Task: estimate the r²SCAN result for Re-doped Σ5 (310)[001] symmetric tilt grain boundary of bcc W (substituted for the most compressed W atom, one solute atom per 0.79 nm² of grain boundary) (remark: this method missed its lab check).
Answer: segregation energy from a substitutional site in bulk W (negative if bound) -0.10 eV